theta-Al2O3 (C2/m), H_i center, charge 0, spin 1/2, about Cs symmetry, nucleus: Al with 6 O at 1.83 to 2.01 Å, 4.29 Å from the atom with the most spin by DD-PBE0 on HSE06 geometries (remark: this charge is never the stable one) => ²⁷Al nuclear quadrupole coupling constant (NQCC) 4.28 MHz, Voronoi spin population of the atom 0.005 electrons